Q: What does r²SCAN+rVV10 give for a single Hf adatom at a B step (with a triangular microfacet) of Ir(111) (remark: this method missed its lab check on metal adatoms; the program warned about an electronic state)?
A: The adsorption energy at the step's foot, from the free atom (negative if bound) is -9.232 eV.

Task: estimate the RPBE result for a single Sb adatom at a square-microfacet (A-type) step on the Ru(0001) surface (remark: not checked against measurements).
Answer: adsorption energy at the step's foot, from the free atom (negative if bound) -4.783 eV